DFT results

Compound & Symmetry & Case & Functional & Remark & Result \\
\hline
trigonal BaSi2 & - & - & AM05 & - & electronic DOS in a window of about ±0.4 eV centered on the Fermi energy 0.324 states/eV per atom \\
Ca2MnI6 & - & neutral I vacancy in a sheet, 36-atom cell & HSE & - & theoretical largest E_g near the Fermi energy 3.426 eV; net spin magnetic moment per cell 19 Bohr magnetons; maximum spin magnetic moment on a single atom 4.529 Bohr magnetons \\
Cd5S2Se2Te & Cm & substitutional Sb on the Te site, site fraction 1/4 & optB88-vdW & doubtful: it includes the strain energy of another functional's geometry & substitution energy E_sub 1.50 eV \\
Ba3La4O9 & R3 & - & GGA-PBEsol & - & effective mass of electrons 0.56 mₑ \\
Zr2Te & C2/m & - & r²SCAN & - & separation of the closest pair of atoms 2.922 Å \\
Fe3Co4 & I4/mmm & - & GGA-PBEsol & - & E_f -0.01 eV/atom \\
CoNi2Zn & I4/mmm & neutral Ni vacancy, 32-atom cell & GGA-PBEsol & - & average outward relaxation of the first-neighbor shell around the defect -0.022 Å; maximum host-atom displacement 0.072 Å \\
LaY5Bi6 (010) surface & C2/m & 20.0 Å slab & r²SCAN+SOC & doubtful: it includes the strain energy of another functional's geometry & surface energy per unit area 1.03 J m⁻² \\
TaPt8 (110) surface & I4/mmm & 17.7 Å slab & r²SCAN+SOC & - & workfunction 5.36 eV \\
Sc6SbSe5 (010) surface & C2/m & 5.8 Å slab & GGA-PBEsol & - & electronic DOS in a window of about ±0.2 eV centered on the Fermi energy 0.623 states/eV per atom \\
Na4TlI5 (010) surface & Immm & 6.6 Å slab & GGA-PBEsol & - & theoretical E_gap 3.59 eV \\
double perovskite NaMgLaTeO6 & - & substitutional Li on the Na site, site fraction 1/4 & mTASK & - & theoretical largest E_g near the Fermi energy 4.553 eV; theoretical highest occupied to lowest unoccupied eigenvalue gap 4.553 eV \\